Within PBEsol, at 300 K with vibrations, Heusler Pd$_2$HfAl [Fm$\bar{3}$m] is found to have a volume at 300 K with vibrations by PBEsol of 16.24 Å³ per atom.

Within PBEsol, at 300 K with vibrations, ordered In$_{0.25}$Al$_{0.75}$ [Pm$\bar{3}$m] is found to have a volume at 300 K with vibrations by PBEsol of 19.11 Å³ per atom.

CeCoGe$_2$ [Cmcm] was studied in PBEsol, at 300 K with vibrations, where its volume at 300 K with vibrations by PBEsol equals 17.75 Å³ per atom.